Calculated properties

Calculations on rhombohedral BaBi<sub>2</sub>B<sub>2</sub>O<sub>7</sub> (R32, no. 155) with HSE yield a calculated energy band gap of 3.66 eV.

With PET-MAD-S 1.6 (machine-learned potential), we obtain for Ba3Sr3AsP2Br3 (Cm) a bulk modulus B of 28 GPa.

Calculations on trigonal Cd<sub>2</sub>ZnS<sub>2</sub>Te (P3m1, no. 156) with BEEF-vdW yield a mean atomic volume of 27.8 Å^3/atom.

Calculations on tetragonal CaZnO<sub>2</sub> (P-4m2, no. 115) with LDA (remark: doubtful: the cell is unstable against strain in DFT) yield a single-crystal elastic constant C11 of 185.7 GPa, a single-crystal elastic constant C12 of 214.5 GPa, a single-crystal elastic constant C13 of 80.20 GPa, a single-crystal elastic constant C33 of 63.91 GPa and a single-crystal elastic constant C44 of 15.73 GPa.